First-principles data

Within r²SCAN+rVV10, KSc<sub>3</sub>S<sub>5</sub> (Pnma) is found to have an energy above the lowest-energy combination of other phases of 39 meV/atom.
Within DFT (r2SCAN), GdCu18In9Ga8O36 (P-3m1) is found to have an energy above the lowest-energy combination of other phases of 79 meV/atom.
Ta<sub>12</sub>Ge<sub>2</sub>C<sub>11</sub> (P-3m1) was studied in DFT (r2SCAN), where its energy above the lowest-energy combination of other phases equals 38 meV/atom and its D(E<sub>F</sub>) equals 0.37 per eV per atom.
CuHf<sub>3</sub>V<sub>8</sub>O<sub>24</sub> (P-1) was studied in hybrid DFT (HSE06), where its energy above the lowest-energy combination of other phases equals 48 meV/atom.
Zn<sub>7</sub>BeTeSe<sub>7</sub> (P1) was studied in DFT (r2SCAN), where its energy above the lowest-energy combination of other phases equals 18 meV/atom.
Within r²SCAN+rVV10, CdBe3Se4 (P21) is found to have an energy above the lowest-energy combination of other phases of 27 meV/atom.
Within DFT (r2SCAN), LiAlSi<sub>2</sub>As<sub>4</sub> (Pc) is found to have an energy above the lowest-energy combination of other phases of 19 meV/atom.
Within DFT (r2SCAN), KCa2La2Fe2TiSbO12 (P-1) is found to have an energy above the lowest-energy combination of other phases of 26 meV/atom.
Co9Ni2Si26 (P-3m1) was studied in DFT (r2SCAN), where its energy above the lowest-energy combination of other phases equals 28 meV/atom, its cohesive energy of the solid equals 5.02 eV per atom and its D(E<sub>F</sub>) equals 0.25 per eV per atom.
Within DFT (r2SCAN), Ti<sub>2</sub>AgC (P-3m1) is found to have an energy above the lowest-energy combination of other phases of 38 meV/atom and a D(E<sub>F</sub>) of 0.49 per eV per atom.
Within DFT (r2SCAN), W<sub>8</sub>ReAl<sub>2</sub>Si<sub>6</sub> (I4mm) is found to have an energy above the lowest-energy combination of other phases of 6 meV/atom, a cohesive energy of the solid of 6.51 eV per atom and a D(E<sub>F</sub>) of 0.18 per eV per atom.
Within DFT (r2SCAN), LiScHf<sub>4</sub>Zr<sub>15</sub>O<sub>39</sub> (P1) is found to have an energy above the lowest-energy combination of other phases of 35 meV/atom.